First-principles data

| Formula | Space group | System | Method | Remark | Result |
|---|---|---|---|---|---|
| Ag2Mg3Rh | P4/mmm, no. 123 | - | PBEsol | - | lowest zone-centre optic mode frequency (negative when imaginary) 79.28 cm^-1; ab-plane electron-phonon resistivity at 300 K 5.709 uOhm cm; c-axis resistivity due to electron-phonon scattering at 300 K 5.080 uOhm cm; EPC constant λ 0.180; mean free path l_e of conduction electrons at 300 K 23.46 nm |
| PtO2F | C2221 | - | r2SCAN | - | mean distance to the closest neighbouring atom 1.662 Å; Pt-site bond length averaged over the 4 nearest neighbours 1.984 Å |
| Hf2N2Se | P63/mmc, no. 194 | (0001)-plane biaxial strain: +1.5% | PBEsol | - | strain energy E_s 7.070 meV atom⁻¹; mean in-plane normal stress in the tension-positive convention 5.027 GPa |
| Mg2PbS2Se2Sn | Cm, no. 8 | +2% [001] uniaxial strain | r2SCAN+rVV10+SOC | - | mean atomic volume 23.0 A^3/atom |
| Cr2Sn | I4/mmm, no. 139 | - | PBEsol | - | elastic stiffness coefficient c13 147.9 GPa; elastic stiffness coefficient c33 281.2 GPa; elastic stiffness coefficient c44 90.29 GPa; Poisson's ratio (Voigt–Reuss–Hill average) 0.299; polycrystalline longitudinal sound velocity 5.938 km/s; aggregate shear-wave velocity V_S 3.178 km/s |
| Ir3Zn | I4/mmm, no. 139 | - | HSE06 | - | enthalpy of formation -0.10 eV per atom |
| HfAu | P4/nmm | - | PBEsol | without LO-TO splitting | highest optical phonon frequency at Γ 162 cm^-1 |
| Al3As2InN2 | Cm, no. 8 | - | r2SCAN | - | average DOS within approximately ±0.2 eV of the Fermi level 0.086 states/eV per atom |